1. Ti3NiIr2Zn2Al (Amm2): r2SCAN electronic DOS at the Fermi energy 0.65 per eV per atom